First-principles data

compound & symmetry & case & method & remark & ρ(295 K) of a square wire, w = h = 5 nm [μΩ-cm] & ρ(295 K) of a square wire, w = h = 10 nm [μΩ-cm] & ρ(295 K) of a square wire, w = h = 20 nm [μΩ-cm] \\
\hline
In$_{4}$NiCa & Cmcm, no. 63 & (010) single crystal, in-plane transport perpendicular to [100], fully diffuse surface scattering (p = 0) & r2SCAN + a Boltzmann size-effect model & not checked against measurements; its bulk resistivity comes from a calculation that missed its lab check & 48.0 & 32.0 & 23.4 \\